First-principles data

a-Al2O3 with a surface OH coverage of 7.2 per nm², reaction ZnEt2 → ZnEt* + Et* (ZnEt2 = diethylzinc), cell footprint 1.11 nm² | r2SCAN+rVV10 (remark: one patch of a glass that a learned potential made; other bonds change too; the slab has a lower form) | atoms-in-molecules (AIM) charge of the reacting Al atom at the transition state: 2.55 e | atoms-in-molecules (AIM) charge of the reacting O atom at the transition state: -1.46 e | atoms-in-molecules (AIM) charge of the reacting Zn atom at the transition state: 1.05 e | atoms-in-molecules (AIM) charge of the reacting C atom at the transition state: -0.56 e
NH2/NH-terminated amorphous Si3N4 (4.3 NH2/nm², 4.3 NH/nm²), reaction AlH3(NMe3) → AlH3* + NMe3 (AlH3(NMe3) = trihydrido(trimethylamine)aluminium), cell footprint 1.16 nm² | r2SCAN+rVV10 (remark: one patch of a glass that a learned potential made; the saddle may be that of another motion; the slab has a lower form) | atoms-in-molecules (AIM) charge of the reacting Al atom at the transition state: 2.34 e